According to hybrid DFT (HSE06), a Ge–H defect pair (Ge<sub>Si</sub>–H<sub>i</sub>) in beta-Si<sub>3</sub>N<sub>4</sub> (charge 0, spin 1/2, about Cs symmetry, nucleus: Ge with 3 N at 1.85 to 1.88 Å, part of the defect and with the most spin) (remark: this charge is never the stable one) has a germanium-73 quadrupole coupling constant (QCC) of 15.4 MHz, an EFG asymmetry parameter η of 0.25, a net spin within the atom's Voronoi cell of 0.517 electrons, an atomic s spin population ρ<sub>s</sub> (PAW sphere) of 0.157 electrons, a PAW-sphere p spin population of the atom of 0.185 electrons and a N<sub>d</sub>↑ − N<sub>d</sub>↓ in the atom's PAW sphere of 0.007 electrons. According to r2SCAN+rVV10//rev-vdW-DF2, the reaction Ti(cyclo[CCHCHCHCH])* → Ti* + cyclo[CCHCHCHCH]* on Si-terminated C54-TiSi2(111) (remark: this method puts whole depositions too far uphill; the surface itself rearranges) has an energy change of the surface reaction, each species adsorbed on its own of 1.46 eV.